Relaxed structures from a DFT study of an O vacancy holding one H in amorphous Ga-Zn oxide (Ga:Zn = 1:5)

They can include metastable forms and reference structures, such as a clean host or a free molecule. Learned potentials proposed many of the starting structures, and made any amorphous part.

A periodic cell (Ga12HO77Zn60, charge +1), relaxed in r2SCAN:
150
Lattice="12.2873 0 0 0 12.2873 0 0 0 12.2873" pbc="T T T"
O 7.359 8.564 0.097
O 9.935 6.793 0.308
Zn 11.327 0.524 0.375
O 0.881 6.172 0.357
Zn 8.616 0.866 0.454
O 5.112 10.906 0.46
Zn 2.125 12.04 0.616
O 2.393 3.443 0.679
Zn 3.829 9.642 0.679
O 3.555 1.038 0.933
O 10.13 2.087 0.901
O 4.21 6.214 0.877
O 0.103 8.788 1.129
Zn 8.725 5.319 1.171
Zn 5.409 4.771 1.418
Zn 9.314 10.321 1.353
Zn 1.638 7.485 1.524
O 7.846 11.675 1.47
Zn 1.466 4.792 1.655
O 10.742 11.576 1.713
Zn 10.819 7.764 1.764
Zn 4.799 12.166 1.825
O 7.054 5.886 1.873
Zn 7.379 7.909 1.958
O 3.055 8.613 2.005
H 9.979 4.818 2.1
Zn 2.818 2.353 2.242
Zn 12.099 10.299 2.328
O 9.147 8.717 2.423
O 1.42 11.408 2.43
Zn 11.164 2.721 2.459
Zn 4.458 7.24 2.459
O 5.785 8.586 2.717
O 0.606 3.493 2.827
O 4.408 3.593 2.789
O 5.866 0.901 3.092
O 2.064 6.104 3.052
Zn 2.477 9.97 3.275
Ga 7.376 12.121 3.271
O 4.12 11.032 3.521
O 11.137 7.073 3.585
Zn 10.336 12.008 3.662
O 11.615 1.191 3.774
Ga 5.547 2.575 3.839
Zn 10.035 5.442 3.78
Zn 6.891 5.582 3.849
Zn 1.079 0.373 3.911
O 6.993 3.634 3.91
Zn 3.492 5.033 3.889
O 8.736 0.798 3.987
O 2.623 1.535 3.996
Ga 5.364 9.729 4.035
O 11.145 10.24 4.118
O 10.219 3.499 4.194
O 5.03 6.17 4.157
Zn 0.714 6.948 4.184
Zn 9.905 8.624 4.242
O 6.985 10.603 4.263
Zn 8.465 2.705 4.533
O 1.48 8.819 4.51
Zn 1.398 3.179 4.552
O 8.512 6.302 4.601
Zn 3.946 0.281 4.772
Ga 11.079 2.236 5.24
O 2.857 4.104 5.516
O 4.627 8.866 5.531
Zn 0.355 10.076 5.486
O 5.062 1.954 5.575
O 1.003 12.029 5.842
O 0.481 6.066 5.868
Zn 4.967 6.916 5.93
Zn 2.638 8.432 6.029
Zn 7.62 10.235 6.049
O 0.249 2.831 6.074
O 9.047 8.8 6.072
O 10.403 0.837 6.323
Zn 8.219 6.788 6.408
O 4.303 11.617 6.49
O 8.606 2.847 6.589
Ga 3.84 2.928 6.592
O 7.438 12.094 6.609
Zn 11.23 6.202 6.771
Zn 1.935 5.311 6.851
Ga 8.675 1.039 7.017
O 3.217 6.825 6.988
Ga 11.869 12.265 7.024
Zn 5.716 0.552 7.059
O 11.517 10.483 7.086
O 6.444 6.559 7.157
O 1.884 9.716 7.247
Zn 2.468 11.668 7.234
Zn 4.757 9.893 7.255
Ga 10.155 9.341 7.447
O 2.847 1.627 7.457
O 9.583 5.674 7.559
O 6.685 9.427 7.625
Zn 1.072 2.359 7.746
O 11.294 7.952 7.882
O 4.391 3.995 7.971
Ga 8.987 3.912 8.064
Zn 5.911 5.027 8.315
O 1.294 4.199 8.401
Zn 0.545 9.174 8.548
O 12.198 0.899 8.613
Zn 6.075 7.852 8.72
O 8.635 1.005 8.84
Zn 3.179 7.407 8.858
O 9.432 10.169 8.906
O 5.621 0.966 8.951
O 4.373 8.971 8.973
Zn 7.515 10.265 9.039
O 7.491 4.178 9.122
O 10.317 3.319 9.233
Zn 10.349 6.882 9.212
O 2.608 11.751 9.241
Zn 3.704 1.116 9.261
Zn 3.039 4.096 9.399
Zn 10.422 1.384 9.513
Zn 12.01 4.272 9.503
Ga 7.153 0.667 9.938
O 5.934 6.356 9.947
O 8.705 7.424 9.956
O 1.679 8.37 10.007
Zn 3.076 10.021 10.019
O 3.081 5.897 10.12
O 11.831 6.131 10.1
O 12.134 10.407 10.123
Zn 0.894 12.135 10.073
Zn 7.774 5.783 10.329
O 2.859 2.45 10.407
Ga 10.32 10.745 10.428
O 7.309 11.23 10.577
Zn 1.388 6.559 10.778
O 10.196 0.194 11.043
Zn 6.977 3.429 11.057
Zn 4.636 5.928 11.349
O 7.459 1.652 11.445
O 11.895 3.741 11.467
Zn 10.018 3.286 11.615
Ga 8.949 8.109 11.644
Zn 0.677 9.379 11.624
Zn 1.218 2.632 11.678
O 8.535 4.523 11.688
O 0.757 0.722 11.835
O 9.914 9.655 11.839
O 5.343 3.957 11.869
O 2.372 10.368 11.857
Zn 3.97 2.62 12.048
Zn 11.41 5.667 11.979
Zn 6.836 10.421 12.272

A periodic cell (Ga12HO77Zn60, charge +1), relaxed in HSE06:
150
Lattice="12.2873 0 0 0 12.2873 0 0 0 12.2873" pbc="T T T"
O 7.376 8.582 0.103
O 9.941 6.794 0.31
Zn 11.305 0.525 0.352
O 0.886 6.177 0.355
Zn 8.577 0.904 0.503
O 5.116 10.887 0.501
Zn 2.121 12.04 0.61
O 2.388 3.438 0.682
Zn 3.822 9.627 0.665
O 3.554 1.034 0.934
O 10.12 2.086 0.901
O 4.238 6.23 0.876
O 0.107 8.786 1.133
Zn 8.722 5.324 1.16
Zn 9.309 10.328 1.34
Zn 5.412 4.776 1.417
Zn 1.638 7.48 1.542
O 7.847 11.685 1.487
Zn 1.456 4.787 1.652
O 10.741 11.576 1.701
Zn 10.819 7.765 1.767
Zn 4.79 12.167 1.838
O 7.064 5.89 1.883
Zn 7.38 7.92 1.957
O 3.062 8.61 2.008
H 9.994 4.813 2.095
Zn 2.83 2.349 2.241
Zn 12.098 10.307 2.319
O 9.155 8.726 2.418
O 1.425 11.399 2.431
Zn 11.153 2.733 2.467
Zn 4.47 7.246 2.463
O 0.604 3.487 2.823
O 4.409 3.593 2.791
O 5.799 8.578 2.752
O 5.868 0.904 3.093
O 2.05 6.1 3.051
Zn 2.482 9.962 3.272
Ga 7.37 12.122 3.283
O 4.118 11.03 3.538
O 11.132 7.076 3.59
Zn 10.336 12.018 3.641
O 11.615 1.192 3.771
Ga 5.542 2.574 3.837
Zn 10.03 5.444 3.786
Zn 1.077 0.372 3.905
O 6.987 3.623 3.907
Zn 3.489 5.035 3.886
Zn 6.886 5.572 3.85
O 8.729 0.794 3.996
O 2.621 1.529 3.995
Ga 5.361 9.733 4.044
O 11.145 10.25 4.109
O 10.213 3.492 4.201
O 5.024 6.164 4.163
Zn 0.708 6.944 4.197
Zn 9.912 8.638 4.233
O 6.972 10.613 4.275
Zn 8.459 2.708 4.544
O 1.479 8.819 4.519
Zn 1.393 3.169 4.55
O 8.505 6.279 4.616
Zn 3.945 0.282 4.785
Ga 11.075 2.228 5.234
O 2.855 4.099 5.509
O 4.622 8.871 5.537
Zn 0.349 10.081 5.472
O 5.06 1.96 5.571
O 1.005 12.021 5.839
O 0.467 6.045 5.865
Zn 4.954 6.919 5.931
Zn 2.637 8.446 6.039
O 0.243 2.813 6.064
O 9.056 8.806 6.071
Zn 7.618 10.232 6.051
O 10.402 0.841 6.326
Zn 8.215 6.776 6.414
O 4.305 11.621 6.506
O 8.605 2.843 6.599
Ga 3.842 2.934 6.584
O 7.441 12.091 6.627
Zn 1.931 5.306 6.841
Zn 11.232 6.219 6.785
Ga 8.674 1.038 7.017
O 3.203 6.828 6.989
Ga 11.867 12.26 7.008
Zn 5.717 0.558 7.065
O 11.514 10.483 7.071
O 6.435 6.561 7.154
Zn 2.469 11.662 7.24
O 1.887 9.716 7.268
Zn 4.771 9.893 7.259
Ga 10.161 9.344 7.439
O 2.855 1.637 7.452
O 9.586 5.668 7.568
O 6.692 9.429 7.635
Zn 1.076 2.355 7.73
O 11.289 7.956 7.886
O 4.393 4.001 7.955
Ga 8.988 3.909 8.069
Zn 5.915 5.028 8.315
O 1.283 4.19 8.396
O 12.204 0.888 8.591
Zn 0.546 9.169 8.555
Zn 6.071 7.85 8.717
O 8.63 0.999 8.835
Zn 3.178 7.405 8.859
O 9.453 10.169 8.902
O 5.625 0.988 8.954
O 4.374 8.964 8.974
Zn 7.546 10.293 9.021
O 7.495 4.179 9.12
O 10.314 3.309 9.231
Zn 10.351 6.882 9.217
O 2.607 11.759 9.244
Zn 3.703 1.122 9.256
Zn 3.034 4.091 9.376
Zn 10.427 1.371 9.479
Zn 12.003 4.268 9.509
Ga 7.151 0.678 9.939
O 5.939 6.354 9.946
O 8.719 7.423 9.974
O 1.679 8.361 10.013
Zn 3.07 10.023 10.001
O 3.084 5.888 10.115
O 11.834 6.125 10.095
O 12.146 10.398 10.123
Zn 0.888 12.137 10.07
Zn 7.777 5.788 10.32
O 2.863 2.457 10.406
Ga 10.339 10.739 10.423
O 7.268 11.24 10.558
Zn 1.396 6.547 10.776
O 10.222 0.187 11.008
Zn 6.981 3.434 11.062
Zn 4.634 5.913 11.344
O 7.467 1.657 11.443
O 11.889 3.739 11.47
Zn 10.015 3.28 11.612
Zn 0.693 9.373 11.625
Zn 1.218 2.627 11.682
O 8.539 4.526 11.682
Ga 8.957 8.113 11.654
O 0.752 0.719 11.836
O 9.913 9.659 11.829
O 2.383 10.365 11.85
O 5.348 3.951 11.878
Zn 3.961 2.625 12.047
Zn 11.421 5.674 11.975
Zn 6.825 10.432 12.253

A periodic cell (Ga12HO77Zn60, charge +1), relaxed in r2SCAN:
150
Lattice="12.2873 0 0 0 12.2873 0 0 0 12.2873" pbc="T T T"
Zn 6.875 10.48 0.021
O 7.357 8.566 0.153
Zn 11.236 0.524 0.286
O 0.885 6.175 0.407
O 9.902 6.698 0.398
O 5.15 10.895 0.559
Zn 2.114 12.046 0.621
O 2.478 3.445 0.688
Zn 3.853 9.638 0.705
Zn 8.333 1.289 0.844
Zn 8.397 5.436 0.833
O 10.223 2.138 0.863
O 4.268 6.145 0.902
O 3.562 1.026 0.983
O 0.07 8.79 1.129
Zn 9.291 10.413 1.341
Zn 5.396 4.682 1.482
Zn 1.595 7.53 1.544
O 7.811 11.752 1.496
Zn 1.626 4.831 1.657
O 10.75 11.61 1.701
H 7.739 2.62 1.751
Zn 10.791 7.786 1.786
Zn 4.782 12.163 1.912
O 7.071 5.836 2.008
Zn 7.359 7.954 2.04
O 3.044 8.606 2.014
Zn 2.829 2.357 2.3
Zn 12.087 10.335 2.289
Zn 11.364 2.684 2.361
O 9.14 8.764 2.41
Zn 4.376 7.164 2.516
O 1.411 11.421 2.454
O 0.748 3.497 2.804
O 5.727 8.498 2.782
O 4.475 3.543 2.879
O 2.158 6.131 3.083
O 5.827 0.853 3.252
Zn 8.45 2.686 3.276
Zn 2.461 9.973 3.28
Ga 7.352 12.066 3.337
O 11.126 7.032 3.579
O 4.109 10.998 3.572
Zn 10.37 12.048 3.676
O 11.566 1.304 3.804
O 10.14 3.585 3.84
Zn 1.017 0.421 3.91
O 8.74 0.815 3.887
O 2.597 1.528 4.047
Ga 5.609 2.559 3.993
Zn 3.499 4.954 3.978
Zn 6.907 5.5 3.988
Zn 10.072 5.476 4.059
Ga 5.348 9.69 4.071
O 11.125 10.234 4.087
O 7.061 3.586 4.25
O 5.034 6.101 4.225
Zn 0.733 6.929 4.168
Zn 9.85 8.654 4.239
O 7.015 10.499 4.255
O 1.477 8.798 4.528
Zn 1.255 3.134 4.62
O 8.506 6.392 4.646
Zn 3.928 0.272 4.809
Ga 10.716 2.353 5.256
Zn 0.324 10.07 5.412
O 2.757 4.059 5.554
O 4.622 8.858 5.583
O 5.009 1.946 5.672
O 0.456 6.017 5.826
O 1.025 11.976 5.794
Zn 4.952 6.917 5.956
O 10.353 0.582 6.1
O 12.275 2.865 6.052
Zn 2.636 8.446 6.051
O 9.054 8.825 6.094
Zn 7.59 10.264 6.093
O 7.372 12.186 6.419
O 9.177 2.835 6.505
Zn 8.227 6.849 6.469
O 4.299 11.631 6.544
Ga 3.758 2.906 6.631
Ga 8.695 1.034 6.833
Zn 11.269 6.232 6.817
Zn 1.919 5.332 6.866
Ga 11.854 12.246 6.918
O 3.199 6.823 7.019
Zn 5.71 0.575 7.114
O 11.611 10.431 7.092
O 6.445 6.574 7.176
O 2.025 9.713 7.346
Zn 4.709 9.902 7.312
Zn 2.451 11.697 7.26
Ga 10.204 9.341 7.436
O 2.744 1.626 7.492
O 9.617 5.704 7.598
Zn 0.954 2.393 7.659
O 6.673 9.452 7.652
O 11.337 7.946 7.902
Ga 9.122 3.896 8.026
O 4.36 3.983 7.981
Zn 5.904 4.991 8.252
O 1.276 4.197 8.389
O 12.175 0.874 8.505
Zn 0.598 9.194 8.548
O 8.618 0.996 8.67
Zn 6.037 7.838 8.735
Zn 3.173 7.4 8.894
O 9.45 10.129 8.895
O 5.643 0.969 9.012
O 7.535 4.131 8.966
O 4.393 8.952 9.036
Zn 7.536 10.201 9.094
Zn 3.699 1.105 9.284
O 10.348 3.299 9.313
Zn 10.404 6.924 9.266
O 2.586 11.765 9.282
Zn 10.402 1.328 9.367
Zn 3.015 4.081 9.414
Zn 12.055 4.269 9.565
Ga 7.248 0.661 9.912
O 5.951 6.29 9.927
O 8.744 7.434 10.001
O 1.704 8.346 10.038
Zn 3.066 10.031 10.03
Zn 7.823 5.762 10.127
O 12.176 10.355 10.115
Zn 0.834 12.161 10.056
O 3.093 5.874 10.158
O 11.848 6.131 10.162
O 2.894 2.449 10.438
Ga 10.362 10.689 10.408
O 7.342 11.233 10.588
Zn 1.411 6.552 10.831
O 10.347 0.154 10.871
Zn 6.99 3.409 10.95
O 7.749 1.721 11.32
Zn 4.671 5.862 11.362
Zn 10.029 3.173 11.473
O 11.937 3.737 11.503
O 8.589 4.526 11.515
Zn 0.709 9.37 11.629
Zn 1.254 2.62 11.728
Ga 8.943 8.1 11.701
O 0.756 0.719 11.839
O 5.421 3.903 11.894
O 9.92 9.638 11.854
O 2.395 10.356 11.891
Zn 11.424 5.612 12.027
Zn 4.015 2.579 12.068

A periodic cell (Ga12HO77Zn60, charge +1), relaxed in HSE06:
150
Lattice="12.2873 0 0 0 12.2873 0 0 0 12.2873" pbc="T T T"
Zn 6.864 10.495 0.011
O 7.372 8.583 0.16
Zn 11.231 0.523 0.275
O 0.893 6.185 0.398
O 9.906 6.697 0.403
O 5.153 10.882 0.597
Zn 2.112 12.046 0.615
O 2.473 3.45 0.684
Zn 3.847 9.63 0.692
Zn 8.33 1.292 0.84
Zn 8.407 5.432 0.838
O 10.226 2.135 0.858
O 4.294 6.165 0.897
O 3.554 1.027 0.982
O 0.084 8.782 1.139
Zn 9.298 10.412 1.334
Zn 5.395 4.685 1.474
O 7.823 11.748 1.494
Zn 1.592 4.82 1.648
Zn 1.61 7.517 1.568
O 10.761 11.603 1.693
H 7.757 2.641 1.756
Zn 10.799 7.783 1.79
Zn 4.772 12.172 1.916
O 7.081 5.835 2.01
Zn 7.369 7.96 2.039
O 3.062 8.602 2.02
Zn 2.827 2.36 2.296
Zn 12.094 10.332 2.29
Zn 11.351 2.674 2.381
O 9.155 8.767 2.41
Zn 4.416 7.18 2.505
O 1.418 11.409 2.456
O 0.75 3.471 2.795
O 5.756 8.504 2.812
O 4.468 3.547 2.877
O 2.117 6.12 3.077
O 5.841 0.866 3.23
Zn 8.443 2.678 3.314
Zn 2.473 9.965 3.279
Ga 7.35 12.069 3.324
O 11.116 7.027 3.585
O 4.111 11.002 3.585
Zn 10.373 12.049 3.656
O 11.566 1.296 3.816
Zn 1.018 0.411 3.908
O 8.739 0.8 3.888
O 10.14 3.577 3.854
O 2.59 1.522 4.045
Ga 5.595 2.557 3.982
Zn 3.488 4.968 3.961
Zn 6.896 5.493 3.985
Zn 10.062 5.473 4.071
Ga 5.351 9.702 4.077
O 11.132 10.238 4.087
O 5.022 6.106 4.219
Zn 0.72 6.928 4.189
Zn 9.864 8.661 4.237
O 7.04 3.58 4.255
O 7.004 10.522 4.264
O 1.476 8.799 4.536
Zn 1.257 3.122 4.617
O 8.496 6.369 4.661
Zn 3.917 0.272 4.821
Ga 10.719 2.346 5.264
Zn 0.326 10.076 5.412
O 2.76 4.058 5.54
O 4.62 8.865 5.583
O 4.999 1.944 5.658
O 0.437 5.998 5.831
O 1.024 11.974 5.8
O 12.278 2.85 6.046
Zn 4.941 6.922 5.95
O 10.35 0.594 6.118
Zn 2.639 8.46 6.058
O 9.063 8.83 6.093
Zn 7.594 10.269 6.09
O 7.38 12.187 6.446
O 9.178 2.835 6.517
Zn 8.223 6.838 6.475
Ga 3.759 2.91 6.617
O 4.295 11.631 6.556
Ga 8.695 1.04 6.846
Zn 11.277 6.254 6.847
Zn 1.917 5.324 6.85
Ga 11.853 12.245 6.912
O 3.187 6.825 7.013
Zn 5.707 0.582 7.106
O 11.6 10.437 7.085
O 6.435 6.574 7.169
Zn 4.734 9.903 7.309
Zn 2.45 11.685 7.266
Ga 10.204 9.348 7.432
O 2.009 9.709 7.356
O 2.75 1.637 7.483
O 9.621 5.7 7.611
Zn 0.959 2.39 7.652
O 6.685 9.45 7.655
O 11.327 7.957 7.913
Ga 9.124 3.894 8.035
O 4.363 3.988 7.958
Zn 5.911 4.988 8.25
O 1.267 4.192 8.385
O 12.175 0.868 8.495
Zn 0.59 9.191 8.56
O 8.609 0.998 8.678
Zn 6.03 7.833 8.727
Zn 3.171 7.401 8.888
O 9.466 10.126 8.9
O 5.638 0.984 9.003
O 7.539 4.133 8.966
O 4.394 8.947 9.028
Zn 7.561 10.211 9.084
Zn 3.693 1.112 9.273
O 10.346 3.292 9.316
Zn 10.399 6.927 9.273
O 2.582 11.77 9.281
Zn 10.4 1.319 9.354
Zn 3.015 4.079 9.388
Zn 12.048 4.269 9.566
Ga 7.23 0.665 9.909
O 5.955 6.289 9.922
O 8.75 7.429 10.024
O 1.705 8.343 10.043
Zn 3.061 10.031 10.011
Zn 7.82 5.762 10.128
O 3.098 5.869 10.145
O 11.853 6.133 10.149
O 12.182 10.352 10.123
Zn 0.83 12.162 10.053
O 2.895 2.456 10.431
Ga 10.375 10.683 10.41
O 7.295 11.237 10.568
Zn 1.423 6.543 10.824
O 10.351 0.146 10.86
Zn 6.993 3.406 10.959
O 7.709 1.706 11.328
Zn 4.669 5.85 11.354
Zn 10.037 3.186 11.48
O 11.939 3.748 11.505
O 8.585 4.524 11.518
Zn 0.725 9.364 11.635
Zn 1.257 2.619 11.723
Ga 8.948 8.102 11.713
O 0.754 0.72 11.836
O 9.925 9.636 11.848
O 5.419 3.903 11.895
O 2.406 10.355 11.883
Zn 11.439 5.633 12.014
Zn 4.003 2.587 12.064

A periodic cell (Ga12HO77Zn60, charge +1), relaxed in r2SCAN:
150
Lattice="12.2873 0 0 0 12.2873 0 0 0 12.2873" pbc="T T T"
Zn 8.327 0.746 0.231
O 7.341 8.48 0.156
O 0.932 6.222 0.416
O 9.903 6.701 0.394
O 5.079 10.938 0.381
Zn 11.191 0.792 0.54
O 2.423 3.458 0.618
Zn 3.765 9.718 0.632
Zn 2.021 12.123 0.628
Zn 8.35 5.5 0.791
O 3.491 1.061 1.032
O 9.393 2.199 0.966
O 4.083 6.004 0.964
O 12.252 8.852 1.116
H 11.962 2.202 1.189
Zn 9.322 10.372 1.395
O 7.738 11.567 1.409
Zn 5.424 4.659 1.502
Zn 2.18 5.079 1.519
Zn 1.476 7.656 1.531
O 10.717 11.652 1.734
Zn 10.753 7.764 1.823
Zn 4.769 12.156 1.805
O 2.997 8.651 1.909
O 7.018 5.89 1.954
Zn 7.333 7.95 2.071
Zn 12.073 10.383 2.32
Zn 2.79 2.429 2.353
Zn 4.24 7.146 2.547
O 9.124 8.74 2.475
O 1.404 11.442 2.467
Zn 11.908 2.834 2.642
Zn 8.836 2.553 2.846
O 5.657 8.408 2.775
O 4.497 3.512 2.878
O 1.286 3.676 3.075
O 2.36 6.284 3.141
O 5.817 0.772 3.212
Ga 7.373 12.018 3.244
Zn 2.456 9.968 3.255
O 7.264 3.453 3.541
O 4.136 10.939 3.46
O 11.177 7.041 3.604
O 8.764 0.78 3.73
Zn 10.425 12.082 3.731
O 10.365 3.599 3.801
O 11.66 1.321 3.917
Ga 5.743 2.525 3.871
Zn 6.982 5.376 3.905
Zn 1.083 0.384 3.982
Zn 3.52 4.886 4.035
Ga 5.347 9.649 4.036
O 2.672 1.476 4.126
Zn 10.132 5.466 4.078
O 11.183 10.265 4.14
Zn 0.808 6.912 4.165
O 7.013 10.468 4.209
O 5.144 5.939 4.295
Zn 9.937 8.707 4.275
O 1.497 8.813 4.507
Zn 4.012 0.221 4.676
O 8.519 6.256 4.678
Zn 1.424 3.022 4.872
Ga 10.75 2.393 5.307
Zn 0.402 10.07 5.517
O 5.206 2.09 5.639
O 4.632 8.823 5.558
O 2.872 4.093 5.69
O 0.519 6.088 5.871
Zn 4.99 6.881 5.936
O 0.993 12.023 5.869
Zn 2.65 8.396 6.032
Zn 7.61 10.261 6.047
O 10.331 0.622 6.115
O 9.07 8.823 6.106
O 0.005 2.882 6.161
O 4.292 11.611 6.409
O 7.434 12.183 6.364
O 9.146 2.872 6.484
Zn 8.235 6.843 6.461
Ga 3.898 2.908 6.679
Zn 11.298 6.288 6.819
Zn 5.724 0.554 6.926
Ga 8.693 1.069 6.876
Zn 1.933 5.331 6.935
Ga 11.814 0.001 6.975
O 3.242 6.819 7.045
O 11.571 10.474 7.132
O 6.463 6.604 7.21
O 1.927 9.711 7.23
Zn 2.47 11.71 7.198
Zn 4.72 9.916 7.256
O 2.774 1.646 7.446
Ga 10.177 9.377 7.486
O 9.643 5.734 7.592
O 6.665 9.469 7.613
Zn 0.982 2.387 7.763
O 11.316 7.983 7.931
Ga 9.111 3.937 8.015
O 4.414 3.912 8.12
Zn 5.873 5.048 8.274
O 1.258 4.21 8.463
Zn 0.557 9.266 8.543
O 12.083 0.911 8.582
O 8.548 1.019 8.714
Zn 5.992 7.87 8.73
O 5.519 0.804 8.819
O 7.517 4.175 8.949
Zn 3.16 7.434 8.899
O 9.438 10.22 8.928
O 4.357 9.009 8.998
Zn 7.53 10.167 9.074
Zn 3.648 1.11 9.243
O 2.53 11.756 9.204
O 10.307 3.321 9.288
Zn 10.4 6.917 9.272
Zn 10.311 1.385 9.507
Zn 2.993 4.085 9.478
Zn 11.981 4.272 9.585
Ga 7.048 0.587 9.791
O 5.902 6.346 9.962
O 8.738 7.462 9.984
O 1.66 8.424 10.012
Zn 3.033 10.07 10.023
Zn 0.83 12.186 10.05
Zn 7.777 5.808 10.11
O 12.062 10.454 10.14
O 3.059 5.914 10.169
O 11.838 6.145 10.193
O 2.847 2.408 10.433
Ga 10.265 10.817 10.493
O 7.335 11.199 10.575
Zn 1.379 6.63 10.812
Zn 6.936 3.416 10.898
O 10.072 0.278 11.126
O 7.138 1.595 11.287
Zn 4.619 5.824 11.391
O 11.795 3.74 11.533
O 8.485 4.544 11.492
Zn 0.611 9.465 11.621
Zn 9.942 3.261 11.732
Ga 8.945 8.102 11.69
O 0.652 0.716 11.795
Zn 1.146 2.614 11.785
O 5.373 3.942 11.894
O 9.865 9.668 11.874
O 2.294 10.446 11.852
Zn 3.973 2.576 12.062
Zn 11.475 5.63 12.079
Zn 6.789 10.338 12.255

A periodic cell (Ga12HO77Zn60, charge +1), relaxed in HSE06:
150
Lattice="12.2873 0 0 0 12.2873 0 0 0 12.2873" pbc="T T T"
Zn 8.32 0.763 0.246
O 7.351 8.496 0.156
O 0.944 6.239 0.396
O 9.909 6.707 0.396
O 5.083 10.921 0.417
Zn 11.199 0.771 0.532
O 2.415 3.449 0.619
Zn 3.764 9.702 0.625
Zn 2.029 12.116 0.625
Zn 8.36 5.515 0.792
O 3.49 1.057 1.033
O 9.372 2.214 0.984
O 4.087 6.004 0.964
O 12.264 8.846 1.125
H 11.936 2.212 1.179
Zn 9.317 10.374 1.389
O 7.742 11.574 1.413
Zn 5.423 4.655 1.499
Zn 2.194 5.09 1.48
Zn 1.481 7.645 1.562
O 10.72 11.644 1.733
Zn 10.753 7.77 1.828
Zn 4.763 12.157 1.816
O 7.019 5.889 1.948
O 3.01 8.644 1.914
Zn 7.327 7.955 2.062
Zn 12.074 10.379 2.325
Zn 2.795 2.426 2.355
O 9.126 8.745 2.473
O 1.409 11.425 2.467
Zn 4.25 7.142 2.55
Zn 11.915 2.837 2.651
O 5.665 8.407 2.794
Zn 8.828 2.55 2.874
O 4.495 3.51 2.878
O 1.299 3.66 3.079
O 2.317 6.287 3.117
O 5.822 0.774 3.213
Ga 7.369 12.018 3.245
Zn 2.466 9.956 3.254
O 7.247 3.453 3.544
O 4.138 10.936 3.475
O 11.16 7.038 3.608
O 8.759 0.768 3.736
Zn 10.43 12.091 3.717
O 10.364 3.594 3.813
O 11.668 1.319 3.917
Ga 5.734 2.523 3.869
Zn 6.957 5.38 3.9
Zn 1.086 0.371 3.976
Zn 3.485 4.882 4.014
Ga 5.348 9.65 4.04
O 2.674 1.458 4.127
Zn 10.113 5.464 4.084
O 11.181 10.268 4.141
Zn 0.79 6.908 4.188
O 7.005 10.477 4.215
O 5.107 5.946 4.275
Zn 9.937 8.715 4.272
O 1.492 8.811 4.514
Zn 4.02 0.216 4.689
O 8.499 6.237 4.687
Zn 1.437 2.995 4.872
Ga 10.759 2.39 5.308
Zn 0.398 10.075 5.516
O 5.204 2.091 5.635
O 4.63 8.826 5.559
O 2.872 4.087 5.682
O 0.494 6.06 5.872
Zn 4.969 6.877 5.926
O 0.994 12.017 5.869
Zn 2.652 8.414 6.038
Zn 7.611 10.265 6.048
O 10.336 0.634 6.12
O 9.078 8.829 6.11
O 0.013 2.859 6.155
O 4.3 11.612 6.425
O 7.441 12.186 6.381
O 9.149 2.873 6.489
Zn 8.227 6.833 6.464
Ga 3.899 2.912 6.67
Zn 11.301 6.316 6.845
Zn 5.73 0.563 6.929
Ga 8.699 1.074 6.874
Zn 1.926 5.32 6.921
Ga 11.817 0.004 6.966
O 3.222 6.82 7.037
O 11.564 10.483 7.128
O 6.446 6.599 7.196
O 1.92 9.714 7.24
Zn 2.473 11.706 7.198
Zn 4.743 9.913 7.255
O 2.781 1.653 7.439
Ga 10.177 9.388 7.484
O 9.641 5.736 7.599
O 6.678 9.466 7.622
Zn 0.988 2.386 7.761
O 11.308 7.997 7.94
Ga 9.114 3.938 8.015
O 4.413 3.922 8.1
Zn 5.884 5.04 8.276
O 1.248 4.206 8.464
O 12.089 0.903 8.573
Zn 0.551 9.273 8.55
O 8.554 1.01 8.708
Zn 5.989 7.859 8.717
O 5.531 0.832 8.82
O 7.526 4.178 8.948
Zn 3.159 7.431 8.892
O 9.456 10.217 8.939
O 4.36 8.999 8.991
Zn 7.556 10.181 9.067
Zn 3.652 1.115 9.232
O 2.535 11.761 9.203
O 10.307 3.316 9.279
Zn 10.396 6.924 9.276
Zn 10.316 1.382 9.491
Zn 2.992 4.08 9.456
Zn 11.969 4.273 9.588
Ga 7.054 0.599 9.787
O 5.909 6.343 9.958
O 8.744 7.46 10.004
O 1.661 8.424 10.009
Zn 3.031 10.068 10.003
Zn 0.834 12.189 10.046
Zn 7.779 5.808 10.108
O 3.065 5.91 10.159
O 11.841 6.146 10.181
O 12.07 10.455 10.15
O 2.85 2.41 10.425
Ga 10.28 10.819 10.499
O 7.305 11.209 10.559
Zn 1.387 6.626 10.795
Zn 6.937 3.42 10.915
O 10.086 0.279 11.119
O 7.154 1.601 11.28
Zn 4.618 5.812 11.383
O 11.781 3.748 11.538
O 8.48 4.55 11.499
Zn 0.63 9.461 11.626
Ga 8.951 8.11 11.698
O 0.661 0.711 11.796
Zn 1.132 2.613 11.796
Zn 9.934 3.266 11.758
O 2.311 10.438 11.845
O 5.367 3.937 11.897
O 9.868 9.672 11.871
Zn 3.958 2.572 12.056
Zn 11.491 5.648 12.068
Zn 6.788 10.357 12.244
